Simulation summary

Crystal, Space group, System, Functional, Calculated band gap [eV]
Ge7 Si2 Sn1, "R3m, rhombohedral", (0001)-plane biaxial strain: +0.75%, DFT-PBE, 0.00